Formula; Space group; System; Method; Result
wurtzite AlN; -; sulfur-boron pair (S_{N}–B_{Al}), charge -1, Cs symmetry, atom: the defect's B, with 3 N and 2 Al as neighbours; HSE06 at r2SCAN's lattice; highest local vibrational mode (LVM) frequency with only this atom allowed to move (72-site supercell, single-k-point sampling) 691 cm^-1
C-type Sc2O3; -; fluorine-aluminum pair (F_{O}–Al_{Sc}), charge 0, C1 symmetry, atom: the defect's Al, with 5 O and 1 F as neighbours; HSE06 at r2SCAN's lattice; Einstein frequency along the stiffest axis (all other atoms fixed) 429 cm^-1
baddeleyite (ZrO2); -; tantalum-silicon pair (Ta_{Zr}–Si_{Zr}), charge -1, C1 symmetry, atom: the defect's Si, with 3 O as neighbours; DFT-r2SCAN; "Einstein frequency along the stiffest axis (all other atoms fixed) 448 cm^-1; Einstein wavenumber along the intermediate principal axis (all other atoms fixed) 405 cm^-1; ν̃_E (softest axis, all other atoms fixed) 379 cm^-1"
alpha-quartz SiO2; P3221; interstitial Na, charge +1, C1 but nearly C2 symmetry, atom: the defect's Na, with 6 O as neighbours; DFT-r2SCAN; "Einstein frequency along the stiffest axis (all other atoms fixed) 399 cm^-1; Einstein wavenumber along the intermediate principal axis (all other atoms fixed) 172 cm^-1; ν̃_E (softest axis, all other atoms fixed) 150 cm^-1"